{"compound": "orthorhombic TlGa3I4", "space_group": "No. 65", "method": "r²SCAN+rVV10", "nearest neighbours (Ga–I) [Å]": 3.22, "nearest neighbours (Tl–I) [Å]": 3.40}